Computed values

| formula | system | method | remark | result |
|---|---|---|---|---|
| SiH3(NEt2) adsorbed on bare C54-TiSi2(001) | molecular adsorbate, areal density 0.64 nm⁻² | r2SCAN+rVV10 | the thin slab distorts; the surface is metastable, as it has a lower form; a bond of the surface opens | net Bader charge of the adsorbate -0.56 e; adsorption-induced work function change -0.07 eV |
| atomic Cl adsorbate on the Al termination of RuAl(100) after preadsorption of CH<sub>3</sub> to a surface density of 5.6 per nm² | surface cell area 1.07 nm² | rev-vdW-DF2 | - | net Bader charge of the adsorbate -0.84 e; work function change upon adsorption, ΔΦ 0.22 eV; highest-frequency harmonic mode of the adsorbate 225 cm⁻¹ |
| atomic Cl adsorbed on a free monolayer of MoS2 | coverage 0.72 per nm² | r2SCAN+rVV10 | - | net Bader charge of the adsorbate -0.31 e; vacuum-level change caused by the adsorbate 0.43 eV; absolute Hirshfeld spin moment of the adsorbate 0.49 Bohr magnetons |
| CO on the fluorinated (001) surface of monoclinic HfO<sub>2</sub> carrying 7.6 bridging F atoms per nm² | molecular adsorbate, areal density 0.95 nm⁻² | r2SCAN+rVV10 | one of several forms of this termination; the surface is metastable, as it has a lower form | net Bader charge of the adsorbate 0.04 e; vacuum-level change caused by the adsorbate -0.32 eV |
| Cr(CO)6 adsorbed on α-cristobalite SiO2(101) with 4.9 single silanols per nm² | coverage 0.61 per nm², intact | r2SCAN+rVV10 | - | net Bader charge of the adsorbate -0.01 e; vacuum-level change caused by the adsorbate 0.02 eV |
| HfF4 adsorbed on Si(100)-(2×1), with one H on each dimer atom | coverage 0.85 per nm², intact | r2SCAN+rVV10 | - | net Bader charge of the adsorbate -0.10 e; vacuum-level change caused by the adsorbate 0.47 eV |
| MoHI<sub>3</sub>/Mo(110) | - | rev-vdW-DF2 | some starts fell apart, so it may be short-lived | net Bader charge of the adsorbate -1.22 e; work function shift on adsorption at 1 adsorbate per 1.12 nm² -0.69 eV; highest-frequency harmonic mode of the adsorbate 1356 cm⁻¹ |
| CH<sub>2</sub>C(C)C(C)CHCHC/Ru(0001) | - | rev-vdW-DF2 | - | net Bader charge of the adsorbate -1.50 e; work function shift on adsorption at 1 adsorbate per 1.02 nm² -0.68 eV; highest-frequency harmonic mode of the adsorbate 3114 cm⁻¹ |